Simulation summary

the first transition state in the aqueous cleavage of the Si-N bond of Si(NH2)2F-NHSiH3 (a cluster model of silicon nitride) by F⁻ (2 further explicit waters, etchant at 1 mol/L, associative path; at this point: Si-O forms and H transfer) was studied in ωB97M-V/SMD//B3LYP-D4, where its Wiberg bond index (WBI) for the Si-N bond to the departing group equals 0.77, its IAO net charge q(Si) of the central atom equals 1.82 e, its IAO-derived partial atomic charge on the N being displaced equals -1.19 e and its Wiberg bond index of the forming Si–O bond equals 0.17.
the intermediate in the aqueous cleavage of the Si-N bond of Si(OH)3-NH2 (a cluster model of silicon nitride) by water (1 further explicit water, in pure water, associative path; at this point: adduct) was studied in ωB97M-V/SMD//B3LYP-D4, where its Wiberg bond index (WBI) for the Si-N bond to the departing group equals 0.41, its IAO net charge q(Si) of the central atom equals 1.87 e and its IAO-derived partial atomic charge on the N being displaced equals -0.76 e.
Within ωB97M-V/SMD//B3LYP-D4, the transition state in the aqueous cleavage of the Si-N bond of SiH(OH)2-NHSiH3 (a cluster model of silicon nitride) by water (3 further explicit waters, in pure water, direct path with no adduct; at this point: Si-O forms, Si-N breaks and 3 H transfers) is found to have a Wiberg bond index (WBI) for the Si-N bond to the departing group of 0.13, an IAO net charge q(Si) of the central atom of 1.62 e, an IAO-derived partial atomic charge on the N being displaced of -1.00 e and a Wiberg bond index of the forming Si–O bond of 0.46.
Within ωB97M-V/SMD//B3LYP-D4, the first intermediate in the aqueous cleavage of the Si-N bond of SiF-NH at a corner of the cage Si4(NH)6, whose other corners bear H (a cluster model of silicon nitride) by HF2⁻ (3 further explicit waters, etchant at 1 mol/L, associative path; at this point: adduct) is found to have a Wiberg bond index (WBI) for the Si-N bond to the departing group of 0.72, an IAO net charge q(Si) of the central atom of 1.86 e and an IAO-derived partial atomic charge on the N being displaced of -1.18 e.
the second saddle point on the path by which HF and H₃O⁺ together cleave the Si–N bond of the SiCN model compound Si(NH₂)₃-NHCH₃ in water (3 further explicit waters, etchant at 1 mol/L, its parts already together, associative path; at this point: 3 H transfers) was studied in ωB97M-V/SMD//B3LYP-D4, where its Wiberg bond index (WBI) for the Si-N bond to the departing group equals 0.49, its IAO net charge q(Si) of the central atom equals 1.73 e and its IAO-derived partial atomic charge on the N being displaced equals -0.64 e.
Within ωB97M-V/SMD//B3LYP-D4, the first transition state in the aqueous cleavage of the Si-N bond of Si(NH2)2F-NH2 (a cluster model of silicon nitride) by OH⁻ (3 further explicit waters, etchant at 1 mol/L, associative path; at this point: Si-O forms and H transfer) is found to have a Wiberg bond index (WBI) for the Si-N bond to the departing group of 0.81, an IAO net charge q(Si) of the central atom of 1.84 e, an IAO-derived partial atomic charge on the N being displaced of -1.06 e and a Wiberg bond index of the forming Si–O bond of 0.11.
Within ωB97M-V/SMD//B3LYP-D4, the second intermediate in the aqueous cleavage of the Si-N bond of SiF-NH at a corner of the cage Si4(NH)6, whose other corners bear H (a cluster model of silicon nitride) by HF (3 further explicit waters, etchant at 1 mol/L, associative path; at this point: adduct) is found to have a Wiberg bond index (WBI) for the Si-N bond to the departing group of 0.37, an IAO net charge q(Si) of the central atom of 1.86 e and an IAO-derived partial atomic charge on the N being displaced of -0.96 e.
intermediate IM2 in the Si-N bond-breaking reaction of HF₂⁻(aq) with the SiCN model cluster Si(NH₂)₃-N(CH₃)SiH₃ (3 further explicit waters, etchant at 1 mol/L, associative path; at this point: adduct) was studied in ωB97M-V/SMD//B3LYP-D4, where its Wiberg bond index (WBI) for the Si-N bond to the departing group equals 0.41, its IAO net charge q(Si) of the central atom equals 1.77 e, its IAO-derived partial atomic charge on the N being displaced equals -0.82 e and its Si-F Wiberg bond order (new bond) equals 0.49.